DFT results

| formula | functional | remark | activation barrier from the adsorbed reactant [eV] |
|---|---|---|---|
| the reaction PF* → F* + P* on Mo(110) | r2SCAN+rVV10//rev-vdW-DF2 | the same calculation in rev-vdW-DF2 missed its lab check | 0.60 |